{"compound": "TiIr2", "space_group": "#65", "system": "(010)-oriented surface, 11.8 Å slab", "method": "DFT-r2SCAN", "surface energy [J/m2]": 3.13}
{"compound": "LaNiCuSi2", "space_group": "#129", "system": "(100)-oriented surface, 8.2 Å slab", "method": "r2SCAN+rVV10", "surface energy [J/m2]": 1.74}
{"compound": "YHOSe", "space_group": "#11", "system": "(100)-oriented surface, 10.3 Å slab", "method": "r2SCAN+D3(BJ)-ATM", "surface energy [J/m2]": 0.64}
{"compound": "YNbAsO", "space_group": "#129", "system": "(100)-oriented surface, 7.9 Å slab", "method": "SevenNet-0 (machine-learned potential)", "surface energy [J/m2]": 1.05}